Simulation summary

compound & method & remark & surface reaction energy ΔE, each adsorbate in its own cell [eV] \\
\hline
surface reaction CH$_2$CH(O)CHCH_ads → CH$_2$CHO_ads + C$_2$H$_2$_ads over Mo(110) & RPBE//rev-vdW-DF2 & not checked against measurements & -1.17 \\
surface reaction CCHCHCHCH(C)O_ads → CHCHCHC_ads + CCHO_ads over Ru(10-11) & r2SCAN+rVV10//rev-vdW-DF2 & not checked against measurements & -1.12 \\